Compound, Space group, System, Theory, Remark, Result
trigonal Bi₂Ti₆N, "P3̄m1, trigonal", "(0001) face, 4.8 Å thick film", PBEsol+DMFT, -, largest persistent d-electron local moment in the paramagnet 0.360 μ_B; max. instantaneous d moment 1.692 μ_B; quasi-particle mass in units of the bare band mass 1.373
monoclinic Sn₂NbS₄Se₂, "C2/m, monoclinic", "nanosheet, layer number N = 1", optB88-vdW, -, N(E) within ~0.2 eV of E_F 0.244 states/eV per atom
triclinic SnGa₂In₂O₈, "P1̄, triclinic", "Al on the In site (Al_In), 1 in every 4 substituted", optB86b-vdW, -, computed largest gap near E_F 1.704 eV; computed HOMO-LUMO energy gap ΔE_HL 1.704 eV
trigonal GaBN₂, "P3m1, trigonal", "(112̄0) face, 4.3 Å thick film", hybrid DFT (HSE06), -, computed VBM–CBM gap 2.77 eV
triclinic Ga₈P₅As₃, "P1, triclinic", "Ge on the As site (Ge_As) (site 3 of 3), 1 in every 6 substituted", DFT (r2SCAN), doubtful, substitution energy 1.45 eV
V4AgTe8, I-4m2, "S substituting for Te (4-fold site), 1 in 16", hybrid DFT (HSE06), doubtful: the cell isn't fully relaxed, N(E) within ~0.4 eV of E_F 0.303 states/eV per atom; degree of spin polarisation around E_F 12.14 %; net spin magnetisation per cell 14.11 μ_B; maximum spin magnetic moment on a single atom 2.066 μ_B
orthorhombic Na₃PS₄, "Pmn2₁, orthorhombic", -, DFT-PBEsol, -, formation energy per atom -0.85 eV atom⁻¹
tetragonal CuPt₃Sc₂Si₄, "P4̄m2, tetragonal", -, r2SCAN+SOC, -, N(E) within ~0.4 eV of E_F 0.422 states/eV per atom
triclinic PbCuAsO₄, "P1̄, triclinic", "(001) face, 15.0 Å thick film", hybrid DFT (HSE06), -, E_vac − E_CBM 4.36 eV
tetragonal NiRb₂Cl₅, "I4mm, tetragonal", "(100) face, 14.1 Å thick film", HISS, -, magnetic moment per atom 0.12 μ_B/atom
trigonal VTaN, "P3m1, trigonal", "neutral native N interstitial (Nᵢ), pure-element reservoirs, 27-atom supercell", DFT (r2SCAN), -, E_form -0.95 eV
CaMg14Hf, P-6m2, "neutral Mg vacancy (next to 12 Mg), 32-atom cell", DFT-PBEsol, -, N(E) within ~0.4 eV of E_F 0.575 states/eV per atom
trigonal W₂NiCoP₄, "P3̄m1, trigonal", "neutral Ni vacancy (V_Ni), pure-element reservoirs, 32-atom supercell", DFT (r2SCAN), -, E_form 1.20 eV
monoclinic Cd₄Mg₂S₅Te, "Cm, monoclinic", -, PET-OMAD-S (machine-learned potential), -, formation energy per atom -0.79 eV atom⁻¹
monoclinic Y₃GeTe₂, "C2/m, monoclinic", "Sc on the Y site (Sc_Y) (site 2 of 2), 1 in every 18 substituted", DFT (r2SCAN), -, N(E) within ~0.4 eV of E_F 0.330 states/eV per atom
trigonal Th₂N₂Se, "P3̄m1, trigonal", "(112̄0) face, 8.0 Å thick film", DFT (r2SCAN), -, E_vac − E_CBM 2.14 eV